{"compound": "NaAgBrCl", "space_group": "P-6m2, #187", "method": "HSEsol", "formation enthalpy [eV/atom]": -1.16}
{"compound": "Th3Fe4Si4", "space_group": "I4/mmm", "method": "r²SCAN", "formation enthalpy [eV/atom]": -0.51}
{"compound": "chlorocyanogen (CNCl)", "space_group": "Pmmn, #59", "method": "revPBE+D3", "formation enthalpy [eV/atom]": 0.32}
{"compound": "rhombohedral Cr2S3", "space_group": "R-3", "experiment": "Cr2S3 (phase not stated): formation enthalpy -110 kcal/mol (298 K)", "method": "r²SCAN+rVV10", "formation enthalpy [eV/atom]": -1.06}
{"compound": "Li2OsO4", "space_group": "P-421m, #113", "method": "r²SCAN", "formation enthalpy [eV/atom]": -1.61}
{"compound": "Tl2SiXeF6", "space_group": "I4/mmm, #139", "method": "r²SCAN", "formation enthalpy [eV/atom]": -2.54}
{"compound": "ZrPtBe", "space_group": "Pnma, #62", "method": "r²SCAN", "formation enthalpy [eV/atom]": -0.91}
{"compound": "CoMnO2", "space_group": "Pmc21, #26", "method": "r²SCAN+U", "formation enthalpy [eV/atom]": -1.59}
{"compound": "potassium aurate(III) (KAuO2)", "space_group": "Pmmm, #47", "method": "HSE06", "formation enthalpy [eV/atom]": -0.72}
{"compound": "Cu2IrO3", "space_group": "C2/m, #12", "method": "r²SCAN", "formation enthalpy [eV/atom]": -0.63}
{"compound": "Cs2CoBrF3", "space_group": "P-3m1, #164", "method": "r²SCAN", "formation enthalpy [eV/atom]": -2.30}
{"compound": "La2Ni3Rh", "space_group": "R-3m, #166", "method": "r²SCAN", "formation enthalpy [eV/atom]": -0.41}
{"compound": "Cs2BaEuI6", "space_group": "R3", "method": "GGA-PBE", "formation enthalpy [eV/atom]": -1.65}
{"compound": "Co4InO8", "space_group": "F-43m", "method": "r²SCAN+U", "formation enthalpy [eV/atom]": -1.20}
{"compound": "AgPbI3", "space_group": "R-3, #148", "method": "r²SCAN+rVV10", "formation enthalpy [eV/atom]": -0.52}
{"compound": "RbK3Mn2F12", "space_group": "P-4m2, #115", "method": "r²SCAN+U", "formation enthalpy [eV/atom]": -2.93}